DFT results

compound	symmetry	case	functional	remark	result
In0.35Sc0.65TaO4	P2/c	random alloy	DFT (r2SCAN)	-	average In–O bond length 2.16 Å; average Sc–O bond length 2.12 Å
TaMnFeAl	F-43m	(110) surface, ending in TaMnFeAl over TaMnFeAl	DFT (r2SCAN)	-	Δz of surface Ta (positive away from the slab center) -0.09 Å; Δz of surface Mn (positive away from the slab center) 0.08 Å; Δz of surface Fe (positive away from the slab center) -0.16 Å; Δz of surface Al (positive away from the slab center) -0.07 Å
ordered In0.875Al0.125As	F-43m	(110) slab, outermost layer In3AlAs4, subsurface As and, on the other side, outermost layer As, subsurface In4As2	r2SCAN+rVV10	-	γ_avg 0.71 J/m²; average of the principal surface stresses (mean of both faces, tension positive) 0.6 N/m
YAlSe3	Pm	(20-1) surface, ending in AlSe (out of AlSe2) over Se, from the bulk band edges	r2SCAN+rVV10	-	electron affinity (EA) 4.39 eV
Bi4As2Se3	P-3m1	-	r2SCAN+rVV10	-	ΔHf -0.23 eV/atom
MgBa2H6	P-3m1	(10-10) slab, outermost layer BaH, subsurface 2 H, from the bulk band edges	hybrid DFT (HSE06)	-	valence band maximum below the vacuum level 3.58 eV
Cd2MgSe3	Imm2	(132) slab, outermost layer Cd2MgSe3, subsurface Cd2MgSe3, from the bulk band edges	r2SCAN+rVV10	-	electron affinity (EA) 4.51 eV
ordered Mg0.75Zn0.25O	Pm-3m	O vacancy defect (VO), site 3d at 0.5 0 0	r2SCAN with HSE06 band edges	further charges may be stable	charge-state transition level (+1/+2) referenced to the VBM 1.96 eV; charge-state transition level (+1/+2) under the CBM 2.25 eV; charge-state transition level (0/+1) referenced to the VBM 2.52 eV; charge-state transition level (0/+1) under the CBM 1.69 eV
AlFe2O4 spinel	-	(111) slab, outermost layer half a plane of Fe, subsurface 4 O	DFT (r2SCAN)	-	surface energy per unit area 1.76 J/m²
Nd2Pt2O7	Fd-3m	(331) surface, ending in 2 O over NdPt (out of NdPt3) and 2 O, from the bulk band edges	hybrid DFT (HSE06)	4f levels left out	electron affinity (EA) 3.37 eV
KNa2BO3	Pmmn	Pm on Na's site	r2SCAN with HSE06 band edges	further charges may be stable	number of unpaired electrons outside 4f shells in charge state +2 0.00; number of unpaired electrons outside 4f shells in charge state +1 1; number of unpaired electrons outside 4f shells in charge state 0 0.00
Zn3P2S8	P-4n2	Cu on the Zn site (CuZn), site 2a at 0 0 0, in the growth that favours it most	r2SCAN with HSE06 band edges	further charges may be stable	formation energy at the VBM for charge state +2 1.19 eV; formation energy at the VBM for charge state +1 0.84 eV; formation energy at the VBM for charge state 0 0.53 eV; formation energy at the VBM for charge state -1 1.42 eV